compound & symmetry & method & lowest optical phonon frequency at Γ (imaginary shown as negative) [1/cm] \\
\hline
ZrPt₂Se₆ & C2/m & PET-MAD-S 1.6+D3(BJ) (machine-learned potential) & 18.08 \\